DFT results

Calculations on the reaction CH3C(CH)CH3* → CH3C(C)CH3* + H* on Mo(110) with rev-vdW-DF2 (remark: not checked against measurements) yield a surface reaction energy ΔE, each adsorbate in its own cell of -0.44 eV.